{"compound": "methylated amorphous SiO2 with 2.8 Si-CH3/nm² and 1.4 OH/nm² (model of SiOCH)", "system": "reaction OH* + ethanedithiol → C2H5S2* + H2O (ethanedithiol = 1,2-ethanedithiol), slab cell with a surface area of 1.45 nm²", "method": "r2SCAN+rVV10", "remark": "one patch of a glass that a learned potential made; the slab may have a lower form", "final-state (FS) bond length of the new Si–S bond [Å]": 2.10}
{"compound": "an adlayer of atomic Cl on Si-terminated IrSi(011) (axes b < a < c)", "system": "1.57 nm² cell", "method": "optB88-vdW//rev-vdW-DF2", "remark": "not checked against measurements", "mean reaction energy per adsorbate for forming the adlayer from Cl2(g), at 0.6 nm⁻² [eV]": -2.24, "mean reaction energy per adsorbate for forming the adlayer from Cl2(g), at 2.5 nm⁻² [eV]": -2.26, "mean reaction energy per adsorbate for forming the adlayer from Cl2(g), at 5.1 nm⁻² [eV]": -2.22, "mean reaction energy per adsorbate for forming the adlayer from Cl2(g), at 6.4 nm⁻² [eV]": -2.06, "mean reaction energy per adsorbate for forming the adlayer from Cl2(g), at 7.6 nm⁻² [eV]": -1.97, "mean reaction energy per adsorbate for forming the adlayer from Cl2(g), at 8.9 nm⁻² [eV]": -1.85}
{"compound": "amorphous In-Ga-Zn-O (In:Ga:Zn = 1:4:1)", "system": "Ga atom (with a share of the trapped electrons; neighbours O at 1.96, 1.96 and 1.96 Å; nearest metal In at 2.67 Å; 1.53 Å from the defect) at an O vacancy holding one H (charge -1; as H on metal; the missing O was bonded to 1 In and 2 Ga; nearest metals Ga at 1.5 Å, In at 1.6 Å, Ga at 2.3 Å, Ga at 3.3 Å and Zn at 3.6 Å)", "method": "r²SCAN", "remark": "a learned potential made the glass; metals trap two of the electrons, and in HSE06 such forms are almost never as stable as charge +1", "increase in s-electron count within the atomic sphere relative to the same atom without the defect": 0.12}
{"compound": "Sr3Ti2O7:La,Na (RP structure, 2 La_Sr and 2 Na_Sr per 2 f.u.)", "system": "lowest arrangement found, stress-free, space group Cc", "method": "PBEsol", "remark": "not checked against measurements", "frequency of the lowest optical mode at Γ in the 24-atom cell without LO-TO splitting [cm-1]": 36, "highest optical phonon frequency at q = 0 (24-atom cell, no non-analytical correction) [cm-1]": 809}
{"compound": "aqueous equilibrium [Bi(H2O)8]³⁺ + C6H5O7³⁻ ⇌ [Bi(C6H5O7)(H2O)4] + 4 H2O", "system": "ligand, in any protonation state: citrate", "method": "PBE0-D3(BJ)/SMD//B3LYP-D4 with 12 explicit outer waters", "remark": "the same calculation in ωB97M-V/SMD missed its lab check; the method's mean absolute error on like measurements is 2.2 log units", "log10 K_assoc at T = 25 °C": 20.6}
{"compound": "single Cu adatom at an Ge-substituted close-packed step of Cu(100), with every second edge atom replaced by Ge", "method": "RPBE", "remark": "the same calculation in r2SCAN+rVV10 missed its lab check on barriers; the added element's arrangement is assumed", "upper-terrace surface diffusion activation energy, hop mechanism [eV]": 0.515, "activation energy for adatom hopping along the foot of the step [eV]": 0.322, "activation energy for hopping down over the step edge, starting at the upper edge [eV]": 0.570, "step-edge (Ehrlich–Schwoebel) barrier for interlayer hopping, descent saddle minus terrace saddle [eV]": 0.123, "activation energy for step descent via the exchange mechanism, starting at the upper edge [eV]": 0.287, "Ehrlich–Schwoebel barrier for exchange (step-descent saddle energy minus terrace saddle energy) [eV]": -0.161}
{"compound": "reaction SiH2SiH2* → 2 SiH2* on Mo/Si-terminated tetragonal MoSi2(110)", "method": "harmonic transition-state theory on optB88-vdW//rev-vdW-DF2", "remark": "the same calculation in rev-vdW-DF2 missed its lab check on barriers", "log10 of the rate constant of the forward reaction in s⁻¹ at 200 °C": 8.2, "log10 of the rate constant of the forward reaction in s⁻¹ at 300 °C": 9.1, "log10 of the rate constant of the forward reaction in s⁻¹ at 400 °C": 9.7, "log10 of the reverse reaction rate per site in s⁻¹ at unit coverages and 300 °C": 6.9}
{"compound": "amorphous GaZnO_x (Ga/Zn = 5/1)", "system": "O vacancy holding one H (charge 0; as H on metal; the missing O was bonded to 3 Ga; nearest metals Ga at 1.6 Å, Ga at 1.8 Å, Ga at 2.3 Å, Ga at 3.4 Å and Ga at 3.5 Å)", "method": "LAK on r2SCAN geometries", "remark": "not checked against measurements; a learned potential made the glass; this form is never the stable one in HSE06", "RMS field spread σB of the whole In, Ga and H EPR hyperfine pattern about its center of gravity [mT]": 166.9, "RMS field spread σB of the whole In, Ga and H EPR hyperfine pattern about its center of gravity (largest single-nucleus contribution excluded) [mT]": 8.6, "spin delocalization (participation ratio, fraction of the ~170-atom cell)": 0.021}
{"compound": "low-density a-InGaZnO4 (ρ = 4.75 g/cm³)", "system": "O atom (neighbours Zn at 1.90 Å (which has 4 O), In at 2.03 Å (4 O), In at 2.05 Å (5 O); 2.44 Å from the defect) at an O vacancy (charge +1; the missing O was bonded to 3 In; nearest metals In at 2.2 Å, In at 2.3 Å, In at 3.0 Å, Zn at 3.2 Å and In at 3.7 Å)", "method": "HSE06 on r2SCAN geometries", "remark": "a learned potential made the glass; this form is never the stable one in HSE06", "integrated s spin density within the atom's PAW sphere [electrons]": 0.009, "l = 1 projected spin population in the atom's PAW augmentation sphere [electrons]": 0.037}
{"compound": "one CO molecule on free-standing monolayer h-BN with a ten-atom hole (two fused rings) whose 8 rim atoms each carry one H", "system": "at the permeation transition state, relaxed defect with two inequivalent sides, one labeled upper", "method": "HSE06-D3(BJ) on r2SCAN+rVV10 geometries", "calculated band gap at Γ for a periodic sheet of 94 atoms [eV]": 4.81}
{"compound": "scandium substituted on the hafnium site at the 180° domain wall on (100) in ferroelectric Pca2_1 Hf0.5Zr0.5O2", "system": "with the tetragonal pattern reversed and the polar layers in register, cations ordered in planes that alternate along c, charge -1, defect at (0, 0, 0) of the non-polar parent's cell, one defect per 51 Å² of wall, wall moving with oxygen crossing the cation plane", "method": "HSE06 on r2SCAN+rVV10 geometries", "remark": "not checked against measurements", "clean-wall barrier for an equal wall area [eV]": 0.106}
{"compound": "180° domain boundary on (11-20) in wurtzite ZnO", "system": "armchair-type inversion domain boundary, (0001) biaxial strain -3%", "method": "r²SCAN", "remark": "not checked against measurements", "domain wall formation energy per unit area [mJ/m²]": 234.4, "barrier to domain-wall propagation by one step, whole wall moving together [mJ/m²]": 194.4, "difference in polarization between the domains on either side of the wall [μC/cm²]": 196.0}